Simulation summary

| compound | system | functional | remark | result |
|---|---|---|---|---|
| silicon (100)-(2×1) with a single bromine on each dimer atom | etch step (*Si)2(*SiBr)SiBr → the surface without it + SiBr2(g) (SiBr2 leaving, with its neighbour's Br), 1.18 nm² cell | r2SCAN+rVV10 | not checked against measurements | ΔE to separated products, best site found 5.60 eV |
| H loss from SiH2* to give SiH* and H* on the Si-terminated (10-11) facet of hexagonal-phase MoSi2 | - | r2SCAN+rVV10//rev-vdW-DF2 | not checked against measurements | ΔEr (each adsorbed species calculated separately) -0.62 eV |
| elementary step CO2* → CO* + O* on C-covered Mo(110) with 5.3 preadsorbed C atoms per nm² | 1.12 nm² cell | optB88-vdW//rev-vdW-DF2 | not checked against measurements; the surface itself rearranges; the layer rearranges into a lower form than its reference; the layer has a lower arrangement that the search missed | ΔEr (each adsorbed species calculated separately) -1.32 eV |
| CH3OH* → CH2OH* + H* on Al/Rh-terminated RhAl(110) | - | r2SCAN+rVV10//rev-vdW-DF2 | not checked against measurements | ΔEr (each adsorbed species calculated separately) -0.08 eV |
| PF2O* → PF2* + O* on Ir(111) | - | r2SCAN+rVV10//rev-vdW-DF2 | not checked against measurements | ΔEr (each adsorbed species calculated separately) 0.48 eV |
| 2×1 reconstruction of the clean Si(001) surface | reaction AsH2C(CH3)3(g) → AsHC(CH3)3* + H* (dissociative adsorption) at neighbouring atoms of two dimers in one row (bare Ge and bare Ge), 2.36 nm² cell | r2SCAN+rVV10 | not checked against measurements; the path was followed in a higher electronic state | product energy referenced to the separated reactants -1.87 eV |
| Rh(CO)4(ads) → Rh(CO)3(ads) + CO(ads) on Rh(111) | - | r2SCAN+rVV10//rev-vdW-DF2 | this method puts whole depositions too far uphill; a ligand is bound by another atom than usual; the slab's lower magnetic state isn't used | ΔEr (each adsorbed species calculated separately) -0.68 eV |
| a-SiO2 slab with 4.1 surface OH per nm² | reaction Ru(tmm)(CO)3 → Ru(tmm)(CO)2* + CO (Ru(tmm)(CO)3 = tricarbonyl(trimethylenemethane)ruthenium) at a full inhibitor layer of butanoic acid (bound by nPrCOOH + OH* → C4H7O2* + H2O; 3.4 per nm²), less one molecule per cell,, 1.45 nm² cell | HSE06-D3(BJ)//r2SCAN+rVV10 | not checked against measurements; one patch of a glass that a learned potential made; the slab has a lower form | energy change of reaction from isolated reactants to adsorbed products 0.80 eV; overall reaction energy, separated reactants to separated products 0.94 eV |